Calculated properties

r2SCAN gives Re on Si's site in Si2CN4 (Aea2) a distance from the Re atom to its nearest neighbour, N (charge -2) of 1.70 Å, a displacement of the Re atom from the lattice site (charge -2) of 0.77 Å, a distance from the Re atom to its nearest neighbour, N (charge -3) of 1.67 Å and a displacement of the Re atom from the lattice site (charge -3) of 1.36 Å. DD-RSH-CAM gives Re_Ta in Ta3N5 (tantalum nitride) (Cmcm) (occupying 8f with 6 N neighbours at an average 2.09 Å) a distance from the Re atom to its nearest neighbour, N (charge -1) of 2.01 Å and a displacement of the Re atom from the lattice site (charge -1) of 0.06 Å.